Formula & Symmetry & Functional & Density of states within about 0.2 eV of the Fermi level [states/eV per atom] \\
\hline
monoclinic Sn$_5$Si$_3$Ge$_2$ & Cm & r2SCAN & 0.035 \\
tetragonal PtAu$_8$ & I4/mmm & r2SCAN+SOC & 0.296 \\